Simulation summary

DFT-PBEsol gives HfZrAuAg (110) (P4mm) (12.2 Å thick film) a near-Fermi-level density of states (DOS, window half-width ≈ 0.2 eV) of 0.662 states/eV per atom. DFT-r2SCAN predicts that Si_Ga (next to 4 Sb) in ordered Ga₀.₆Al₀.₄As₀.₄Sb₀.₆ (I-4m2) (1 out of 9) has an a-axis lattice constant of 4.224 Å, a cell parameter along the c axis of 29.81 Å, a mean dopant-site bond length (CN = 4) of 2.618 Å and a volume change per atom of 0.384 %. DFT-PBEsol predicts that Pb substituting for Nb (5-fold site) in γ-Nb4N3 (I4/mmm) (25% Pb) has a near-Fermi-level density of states (DOS, window half-width ≈ 0.4 eV) of 0.363 states/eV per atom. PBEsol+DMFT gives TiAl₃N₄ (I4/mmm) a computed bandgap energy of 0.0 eV.